Calculated properties

| crystal | space group | theory | density [g/cm³] | energy above competing phases [meV/atom] | cohesive energy [eV/atom] |
|---|---|---|---|---|---|
| RbVF3 | Pm-3m | r²SCAN | 4.40 | -23 | 4.71 |